First-principles data

At the r2SCAN+rVV10 level, BuOH adsorbed on bare Mo(110) (0.89 intact molecules per nm²) shows a shortest interfacial O-Mo bond, adsorbate O to substrate Mo of 2.23 angstrom, a largest C-O bond length change upon adsorption of 0.026 angstrom and a largest C-H bond length change upon adsorption of 0.012 angstrom.
According to vdW-DF2, Hf(OiPr)4 adsorbed on bare β-Mo2N(001) (0.69 intact molecules per nm²) (remark: the surface is metastable, as it has a lower form) has a shortest interfacial O-Mo bond, adsorbate O to substrate Mo of 2.23 angstrom.